First-principles data

crystal & symmetry & functional & calculated direct gap E$_g$^dir [eV] \\
\hline
C16H26Cl2CoN2O2 & P-1 & HSE06 & 4.43 \\